{"formula": "cubic Si₅Ge₃", "sg": "P4̄3m, #215", "xc": "PBE0", "calculated band gap [eV]": 1.88}
{"formula": "Pt4SeS7", "case": "sheet", "xc": "r2SCAN", "remark": "doubtful", "ionization potential [eV]": 6.60}
{"formula": "bcc Ta", "case": "(110) surface plane, t_film = 9.3 Å", "xc": "MS2", "work function [eV]": 4.87, "measured": "work function 4.8 eV (single crystal, (110) face, linear temperature fit extrapolated to 0 K, thermionic emission)"}
{"formula": "trigonal NiAg₃Al₆", "sg": "P3̄m1, #164", "xc": "PBE", "density of states within about 0.4 eV of the Fermi level [states/eV per atom]": 0.287, "energy of mixing from Ag2Al3 and Ni2Al3 in the P-3m1 structure [meV/atom]": 16.03}
{"formula": "monoclinic In₄AlGaP₄As₂", "sg": "P2, #3", "case": "S-for-As substitution, site fraction 1/4", "xc": "PBEsol", "lattice constant a [Å]": 5.798, "lattice constant b [Å]": 5.800, "lattice constant c [Å]": 9.192, "mean distance from the doped site to its 4 nearest neighbours [Å]": 2.621, "change in volume per atom [%]": 0.181}
{"formula": "trigonal Sc₃AlIn₂N₆", "sg": "P31m, #157", "case": "neutral N self-interstitial, cell size N_atoms = 36", "xc": "RPBE", "net spin moment of the cell [μB]": 1, "largest spin moment on one atom [μB]": 0.287}
{"formula": "wurtzite AlP", "sg": "P63mc", "case": "(10-10) surface, 16.8 Å film", "xc": "r2SCAN", "electron affinity [eV]": 3.78}
{"formula": "HfZrCN", "sg": "R3m", "xc": "r2SCAN", "lattice constant a [Å]": 3.260, "lattice constant c [Å]": 16.00}